Simulation summary

Task: estimate the HISS result for interstitial Na in α-quartz SiO2 (P3221) (net spin 0 μB at charge +1 and 1 μB at charge 0) (remark: one charge is never the lowest (negative U); such values missed their lab check).
Answer: Franck–Condon shift dFC in charge state +1, from the geometry of charge state 0 3.59 eV

Q: What does DD-PBE0 on HSE06 geometries give for La on Zr's site in monoclinic ZrO2 (P21/c) (charge 0, spin 1/2, about C1 symmetry, nucleus: Zr with 7 O at 2.01 to 2.34 Å, 2.12 Å from the atom with the most spin) (remark: a lower, rearranged state exists; the isotropic part is numerically unsure by about 3 MHz; the isotropic part lacks core polarization)?
A: The isotropic hyperfine parameter a for zirconium-91 is 13.6 MHz.

Q: What does r²SCAN with HSE06 band edges give for a P_{O} center in sinoite (N2OSi2) (in the growth that favours it most, with chemical potentials relative to the elements of -0.11 eV for P and -4.54 eV for O) (remark: not converged with the cell's size; an unsure finite-size correction; not checked against measurements)?
A: The formation energy at the VBM for charge state +3 is 0.36 eV and the formation energy at the VBM for charge state +2 is 0.75 eV.

Q: What does scalar-relativistic LDA give for a pair of neutral Ru and Pd atoms in vacuum (lowest electronic state found, relative to the separate atoms) (remark: not checked against measurements)?
A: The two-body interaction energy at 1.4 Å separation is 25.73 eV, the two-body interaction energy at 1.5 Å separation is 14.31 eV, the two-body interaction energy at 1.6 Å separation is 7.143 eV, the two-body interaction energy at 1.8 Å separation is 0.148 eV, the two-body interaction energy at 2 Å separation is -2.677 eV and the two-body interaction energy at 2.2 Å separation is -3.430 eV.

Q: What does rev-vdW-DF2//r²SCAN+rVV10 give for the reaction Al* + 3 F* + SiI4(g) → Al vacancy + AlF2I(g) + SiFI3(g) at a top Al atom (originally bonded to 2 O and 2 F) on amorphous Al2O3 with 7.2 F/nm² (1.11 nm² cell) (remark: r2SCAN+rVV10 missed its lab check on which materials etch; one patch of a glass that a learned potential made; the surface is metastable, as it has a lower form)?
A: The net reaction energy per atom removed is 2.61 eV.

Task: estimate the optB88-vdW//rev-vdW-DF2 result for Ta(CH3O)3 adsorbed on Si-terminated TaSi2(10-12) (remark: the same calculation in rev-vdW-DF2 missed its lab check; the surface itself rearranges).
Answer: ΔE_form (ref. Ta(s), CH4(g), H2O(g), H2(g)) -0.61 eV

Q: What does rev-vdW-DF2 give for an adlayer of CH3 on Cu(111) (0.9 nm² cell)?
A: The integral adsorption energy per adsorbate at 8.9 nm⁻² (negative if bound) is -1.51 eV and the integral adsorption energy per adsorbate at 10.0 nm⁻² (negative if bound) is -1.43 eV.

Q: What does ωB97M-V/SMD//B3LYP-D4 with 12 explicit outer waters give for the aqueous equilibrium [Ru(H2O)6]³⁺ + C3H4N2 ⇌ [Ru(C3H4N2)(H2O)5]³⁺ + H2O (ligand, in any protonation state: pyrazole) (remark: this method missed its lab check; the method's mean absolute error on like measurements is 1.8 log units)?
A: The base-10 logarithm of the binding constant K at 25 °C is 7.5 and the standard reaction free energy ΔG° at 25 °C is -42.6 kJ mol⁻¹.

Task: estimate the CCSD(T)//ωB97X-D3(BJ) result for gaseous AlH(NMe3) (name: hydrido(trimethylamine)aluminium) (remark: not checked against measurements; more diffuse functions might bind the anion more; the ion is at best metastable).
Answer: VDE of the anion (dissociated into weakly bound fragments) 0.27 eV

Task: estimate the r²SCAN+rVV10 on rescaled rev-vdW-DF2 geometries result for Cu substituting for one Mo atom at a depth of 1.1 Å in Si-terminated tetragonal MoSi2(112) (remark: the same calculation in rev-vdW-DF2 missed its lab check on pure metals; metastable, as a structure with a displaced host atom lies lower).
Answer: Cu-for-Mo substitution energy vs. solid copper and molybdenum 2.66 eV and seg. energy (ref. like site at depth 5.0 Å, negative favors this site) -0.55 eV

Task: estimate the r²SCAN ΔSCF on r²SCAN+rVV10 geometries result for a C atom (bonded to 2 O and C) of intact adsorbed tBuCOOH on hydroxylated m-HfO2(-111) slab with 2.3 singly coordinated and 2.3 bridge-bonded OH groups per nm² of surface (coverage 0.76 per nm²) (remark: not checked against measurements; at best metastable, as a reacted form is lower; less sure, as electrons probably drifted into a level that the hole pulls down).
Answer: core-level C 1s binding-energy shift (relative to C bonded to 2 O and C in gaseous tBuCOOH) -0.70 eV and final-state (screening) part of the C 1s shift (relative to C bonded to 2 O and C in gaseous tBuCOOH) -1.57 eV

Task: estimate the B2GP-PLYP-D3(BJ)//ωB97X-D3(BJ) result for gaseous WF6(SMe2) (name: (dimethyl sulfide)hexafluorotungsten) (remark: not checked against measurements).
Answer: VIE 10.49 eV, adiabatic IE to a weakly bound cationic complex of fragments 8.45 eV, vertical EA 1.68 eV and adiabatic EA with the anion optimized to a complex of weakly interacting fragments 3.12 eV

Q: What does PBE0-D3(BJ)/SMD//B3LYP-D4 give for water attack on cluster-modeled GeO2 (GeCl(OH)2-OGeH3) with Ge-O bond rupture in aqueous solution (3 further explicit waters, in pure water, associative path) (remark: this method missed its lab check)?
A: The Gibbs free energy of the product complex relative to the separated reactants at 25 °C is 10.2 kJ mol⁻¹.

Q: What does CCSD(T)//ωB97X-D3(BJ) give for O⁻ formation from gaseous MoOS by electron-induced ion-pair dissociation, leaving MoS⁺ (remark: not checked against measurements; some of this molecule's thresholds have a large triples correction; spin-contaminated)?
A: The thermodynamic energy threshold E_thr at 0 K is 12.29 eV.

Q: What does r²SCAN give for Cl on Al's site in Al3Hf (I4/mmm) (the 2b Al site, D022 structure) (remark: not checked against measurements)?
A: The formation energy above that of the most favorable Cl site, at the Al-rich extreme where the formation energy of a native defect falls to zero is 0.47 eV, the formation energy above that of the most favorable Cl site, at the Hf-rich extreme where the formation energy of a native defect falls to zero is 0.00 eV and the formation energy relative to the most stable Cl site, at the midpoint of the chemical potential range is 0.00 eV.

Q: What does r²SCAN+rVV10 give for the reaction SiH2Cl2(g) → SiHCl2* + H* (dissociative adsorption) at the two atoms of one dimer (bare Si and bare Si) on Si(001)-(2×1) with all other surface sites capped by Cl (2.36 nm² cell) (remark: this method missed its lab check on barriers)?
A: The ΔE‡ (from the adsorbed state) is 0.34 eV, the apparent barrier referenced to separated reactants is -0.30 eV, the reverse activation barrier Ea(rev) is 2.02 eV and the maximum uphill energy along the reaction pathway, from any state to any later one is 0.34 eV.

Task: estimate the PBE0-D3(BJ) on r²SCAN+rVV10 geometries result for the reaction Al-O + NH3 → Al-NH2 + H-O of one molecule with one Al-O bond in amorphous phase of Zr2Al2O7 (at one 1.96 Å bond picked as typical, with the attacked Al bonded to 5 O, and the leaving O to 1 Al and 2 Zr at angles of 102° and 139° to the bond) (remark: the same calculation in r2SCAN+rVV10 missed its lab check on reaction energies; a learned potential made the glass; other bonds change too; the search is unsure in glasses with a metal; the attacked bond doesn't fully break).
Answer: energy of the product minus that of the free molecule plus the empty glass 1.38 eV

Task: estimate the r²SCAN+rVV10 result for one aluminum atom on an unsupported 1H-MoTe2 monolayer with a pair of tellurium vacancies stacked directly above one another in the two faces (where it lands, in a periodic sheet of 61 atoms).
Answer: highest occupied level relative to vacuum on the atom side -4.89 eV and LUMO energy referenced to vacuum at the atom-bearing face -4.31 eV

Task: estimate the r²SCAN result for the Σ37 (610)[001] symmetric tilt grain boundary in fcc Ag.
Answer: minimum Ag–Ag separation 2.68 Å

Q: What does ωB97M-V//ωB97X-D3(BJ) give for gaseous Co(SiH3)(CO)2⁻ (anion of: dicarbonyl(silyl)cobalt)?
A: The multiplicity of the electronic ground state is 2.

Q: What does rev-vdW-DF2 give for the band of the Al-N stretch of NH2 bonded to Al (mixed with the rock of NH2 bonded to Al; motion of the slab's own bonds; the higher in wavenumber of 2 such; one mode per cell) at the reacting site before the step N-H* + Hf(NMe2)4 → N-Hf(NMe2)3* + HNMe2 on AlN(10-10) passivated with one NH2 group on every outermost Al and one H atom on every outermost N (0.9 nm² cell) (remark: not checked against measurements)?
A: The per-cell infrared absorption intensity for light polarized normal to the surface is 2.4 km/mol.

Q: What does ωB97X-D3(BJ) give for the homogeneous gas reaction MoOCl3 + HCl → Mo(OH)Cl4 (addition route)?
A: The ΔS_rxn at 298 K and 1 bar is -149.2 J/(mol K) and the ZPE correction to ΔH_rxn is 12.6 kJ mol⁻¹.

Task: estimate the DD-PBE0 result for N on O's site in amorphous In-Ga-Zn oxide (In:Ga:Zn = 3:1:2) (at an O site originally bonded to Ga at 1.88 Å, Zn at 2.01 Å, In at 2.10 Å, In at 2.16 Å, Fermi level at the conduction band minimum, against ½N2 and ½O2) (remark: a learned potential made the glass; not checked against measurements, and a related check on crystals missed; one site in one model; may include the glass's own relaxation).
Answer: formation energy of the defect in the +1 charge state 4.74 eV and formation energy of the defect in the -1 charge state 3.24 eV

Task: estimate the PBE0-D3(BJ) result for the gas-phase reaction SiPh4 → SiPh3 + Ph (remark: not checked against measurements).
Answer: BDE at 298 K 403.2 kJ mol⁻¹ and entropy of reaction at 298 K and 1 bar 204 J/(mol K)

Task: estimate the r²SCAN+rVV10 result for the removal of one surface atom as GaCl3(g) on initially bare amorphous InGaZnO4, after adsorbing 7.7 HCl per nm² (1.16 nm² cell) (remark: not checked against measurements; a rebuilt layer, which a real surface needn't reach; an upper bound; one patch of a glass that a learned potential made).
Answer: minimum removal energy over the sites sampled, any ligands coming from the surface 4.37 eV

Q: What does RPBE//rev-vdW-DF2 give for the reaction CH3CH2OH* + Cl* → CH3CH2O* + HCl* on Rh(111) precovered with 6.0 Cl per nm² (1.01 nm² cell)?
A: The activation energy relative to the separately adsorbed reactants is 1.73 eV, the Ea,rev (from separately adsorbed products) is 0.55 eV and the change in transition-state energy from the clean surface, with both energies relative to the gas is 0.72 eV.

Task: estimate the HSE06-D3(BJ)//r²SCAN+rVV10 result for the reaction Mg* + Cl* + NH3(g) → Mg(NH2)* + HCl(g) at a top Mg atom (originally bonded to 5 Cl) on MgCl2 surface with (10-14) orientation (1.56 nm² cell) (remark: not checked against measurements).
Answer: ligand uptake energy (negative = exothermic) 1.01 eV

Q: What does RPBE//r²SCAN+rVV10 give for the reaction hexyne → C6H9* + H* (by C-H scission; hexyne = 3-hexyne) on bare Co(0001) (0.84 nm² cell) (remark: not checked against measurements)?
A: The reaction energy from the separated reactants to the adsorbed products, with the surface annealed is -1.00 eV.

Task: estimate the RPBE result for the fcc Cu(111) / Y-terminated CrB-type YSi(010) junction (listed from the bottom up, matched at 6:2 surface cells, strained by up to 1.1%, close-packed rows parallel) (remark: the same calculation in r2SCAN missed its lab check; an idealized interface).
Answer: W_adh, YSi on Cu 1.56 J m⁻²

Task: estimate the transition-state theory on ωB97M-V//r²SCAN+rVV10 with a CCSD(T) cluster correction result for the reaction SbH3(g) → SbH2* + H* (dissociative adsorption; SbH2 goes to the Ge atom and H to the Si atom) at the two atoms of one dimer (bare Si and bare Ge) on Si(001)-(2×1) with all other surface sites capped by H (2.36 nm² cell) (remark: r2SCAN+rVV10 missed its lab check on barriers).
Answer: log10 of the rate in s⁻¹ per unoccupied site for gas-phase reactant at 1 Torr crossing the barrier at 400 °C 4.2, log10 of the rate in s⁻¹ per unoccupied site for gas-phase reactant at 1 Torr crossing the barrier at 600 °C 3.7, log10 of the rate in s⁻¹ per unoccupied site for gas-phase reactant at 1 Torr crossing the barrier at 800 °C 3.4, log10 of the rate in s⁻¹ per unoccupied site for gas-phase reactant at 1 Torr crossing the barrier at 1000 °C 3.3, lg(k/s⁻¹), adsorbed state → TS, at 400 °C 8.9 and lg(k/s⁻¹), adsorbed state → TS, at 600 °C 9.6

Task: estimate the ωB97X-D3(BJ) result for the gas-phase transition structure for the formation of Si(OSiH3)3(OOSiCl2(CH2CH2CH3)) and HCl from SiCl3(CH2CH2CH3) and Si(OOH)(OSiH3)3 (singlet path; second reactant: a molecular model of a hydroperoxide; surface modeled: silica).
Answer: bond-breaking Si···Cl distance 2.55 Å, MBO(Si–Cl) for the breaking bond 0.53, bond-breaking H···O distance 1.05 Å, MBO(H–O) for the breaking bond 0.67, distance between the Si and O atoms of the bond being made 1.83 Å and Mayer bond order of the forming Si-O bond 0.74

Q: What does ωB97M-V/SMD//B3LYP-D4 give for Si–Si backbond rupture by HF in an aqueous medium at a Si(100) site modeled as Si(OH)2-Si on an edge of a Si10 cage with H termination (3 further explicit waters, etchant at 1 mol/L, associative path) (remark: this method missed its lab check; the vibrations don't confirm a saddle)?
A: The electronic energy at the second saddle point (breaking Si···Si bond) with the separated reactants taken as zero is -5.5 kJ mol⁻¹.